According to PBEsol, AlBSb2 in R3m has a density of states within about 0.4 eV of the Fermi level of 0.112 states/eV per atom.
At the PBE level, a freestanding sheet of C (remark: doubtful) shows a work function of 4.2 eV.